CH3 adsorbed on Ru(0001), with a full layer of H in fcc hollows, coverage 0.99 per nm², intact | rev-vdW-DF2 (remark: at best metastable, as a reacted form is lower in r2SCAN+rVV10) | shortest adsorbate–surface C–Ru distance 2.23 Å